- Hf2N2S (0001) (P-3m1) with a PbS (100) (Fm-3m) overlayer: r2SCAN+rVV10 with HSE06 band edges valence-band offset (PbS minus Hf2N2S) 0.562 eV, conduction-band offset (PbS minus Hf2N2S) -0.745 eV
- Ir (110) (Fm-3m)/DyH2 (110) (Fm-3m), lattice match 3: r2SCAN+rVV10 work of separation 4.19 J m⁻², shortest nearest-neighbor distance across the interface 1.68 Å, contact potential difference V_CPD 3.53 eV
- K (110) (Im-3m)/HfB12 (110) (Fm-3m), lattice match 3: r2SCAN+rVV10 work of separation 1.29 J m⁻², shortest nearest-neighbor distance across the interface 2.87 Å, contact potential difference V_CPD -2.55 eV
- In4Sn3O12 (001) (P-1) with a ZrO2 (110) (Fm-3m) overlayer, lattice match 2: r2SCAN+rVV10 with HSE06 band edges valence-band offset (ZrO2 minus In4Sn3O12) 0.966 eV, conduction-band offset (ZrO2 minus In4Sn3O12) 3.18 eV
- Be3Ga8GeSi2B2As16 (P1): DFT (r2SCAN) average volume per atom 20 Å3/atom
- I4/mcm Mo2B(001) on Fm-3m TbN(100): r2SCAN+rVV10 (remark: this method failed a lab check: work of separation) work of separation 2.54 J m⁻²
- L12 trinickel silicide, partner: Zn(0001), face: (1 0 0): DFT (r2SCAN) adhesion work on the Zn(0001) surface (r2SCAN meta-GGA) 3.18 J m⁻², Wad/W_coh with Zn(0001) (r2SCAN) 4.08
- InSe (0001) (P63/mmc) with a BaF2 (111) (Fm-3m) overlayer: r2SCAN+rVV10 with HSE06 band edges valence-band offset (BaF2 minus InSe) -3.19 eV, conduction-band offset (BaF2 minus InSe) 4.52 eV